Calculated properties

formula & case & method & remark & result \\
\hline
abstraction SiCl(CH$_3$)$_3$(g) + H(g) → Si(CH$_3$)$_3$(g) + HCl(g) & - & CCSD(T)//ωB97X-D3(BJ) & - & reaction enthalpy at 298 K 60.8 kJ/mol \\
gas-phase reaction Ru(EtCp)(dmpd) → Ru(cyclo[C(CH2)CHCHCHCH])(dmpd) + CH3 & dmpd: 2,4-dimethylpentadienyl & r2SCAN+rVV10//PBE0-D3(BJ) & not checked against measurements & reaction enthalpy at 298 K 298.5 kJ/mol \\
exchange reaction TiCl$_4$(g) + SiH(CH$_3$)$_3$(g) → TiHCl$_3$(g) + SiCl(CH$_3$)$_3$(g) & - & ωB97M-V//ωB97X-D3(BJ) & not checked against measurements & reaction enthalpy at 298 K 44.3 kJ/mol; Gibbs energy of reaction at 100 °C and 1 bar 38.5 kJ/mol; Gibbs energy of reaction at 200 °C and 1 bar 36.7 kJ/mol; Gibbs energy of reaction at 300 °C and 1 bar 34.9 kJ/mol; Gibbs energy of reaction at 400 °C and 1 bar 33.1 kJ/mol \\
the gas-phase reaction SiH2(CH3)2 → SiH(CH3)2 + H & - & r2SCAN+rVV10//PBE0-D3(BJ) & not checked against measurements & reaction enthalpy at 298 K 372.6 kJ/mol \\
gas-phase reaction WOBr3 → WOBr2 + Br & - & rev-vdW-DF2//PBE0-D3(BJ) & not checked against measurements; a ground state's spin is unsure & reaction enthalpy at 298 K 323.8 kJ/mol \\
the gas-phase insertion Al(CH3)3 + SiCl2 → Al(SiCl2CH3)(CH3)2 & - & r2SCAN-D4//ωB97X-D3(BJ) & - & reaction enthalpy at 298 K -167.6 kJ/mol \\
gas-phase ligand exchange Rh(acac)(cod) + Al(CH3)3 → Rh(CH3)(cod) + Al(acac)(CH3)2 & acac: acetylacetonate, cod: 1,5-cyclooctadiene & r2SCAN-D4//ωB97X-D3(BJ) & not checked against measurements & reaction enthalpy at 298 K -54.2 kJ/mol \\
gas-phase reaction Si2H6 + HF → SiH3F + SiH4 & - & ωB97M(2)//PBE0-D3(BJ) & not checked against measurements & reaction enthalpy at 298 K -129.0 kJ/mol \\
gas-phase reaction SiCl(CH3)3 + Si(NH2)(OSiH3)3 → Si(CH3)3(NH2) + SiCl(OSiH3)3 & second reactant: a molecular model of an amino group on oxide; surface modeled: silicon oxynitride & r2SCAN-D4//ωB97X-D3(BJ) & not checked against measurements & reaction enthalpy at 298 K 27.0 kJ/mol \\
gas-phase reaction Pt(MeCp)(CH3)3 → Pt(CH3)2 + cyclo[C(CH3)CH(CH3)CHCHCH] & - & RPBE//PBE0-D3(BJ) & not checked against measurements & reaction enthalpy at 298 K 62.8 kJ/mol \\
gas-phase reaction LaCp3 + H2O → LaCp2(OH) + CpH & - & ωB97M-V//PBE0-D3(BJ) & not checked against measurements & reaction enthalpy at 298 K 53.0 kJ/mol; Gibbs energy of reaction at 298 K and 1 bar 33 kJ/mol; Gibbs energy of reaction at 500 K and 1 bar 20 kJ/mol; Gibbs energy of reaction at 700 K and 1 bar 7 kJ/mol \\
gas-phase reaction HfCp2Cl2 + SiH3OH → Hf(OSiH3)CpCl2 + CpH & second reactant: a molecular model of a lone silanol, in its smallest model; surface modeled: silica & PW6B95-D3(BJ)//ωB97X-D3(BJ) & not checked against measurements & reaction enthalpy at 298 K -4.7 kJ/mol \\
gas-phase reaction In(acac) + H2O → In(OH) + Hacac & acac: acetylacetonato & CCSD(T)//PBE0-D3(BJ) & not checked against measurements & reaction enthalpy at 298 K 74.7 kJ/mol \\
gas-phase reaction W((CH3)3CN)2(N(CH3)2)2 → W((CH3)3CN)2(N(CH3)2) + N(CH3)2 & - & PBE0-D3(BJ) & not checked against measurements & reaction enthalpy at 298 K 344.2 kJ/mol; reaction entropy at 298 K and 1 bar 202 J/(mol K) \\
gas-phase reaction Al(MeCp)Cl2 → AlCl2 + MeCp & - & rev-vdW-DF2//PBE0-D3(BJ) & not checked against measurements & reaction enthalpy at 298 K 299.9 kJ/mol \\
gas-phase reaction Al(C2H5)2I → Al(C2H5)2 + I & - & RPBE//PBE0-D3(BJ) & not checked against measurements & reaction enthalpy at 298 K 319.8 kJ/mol \\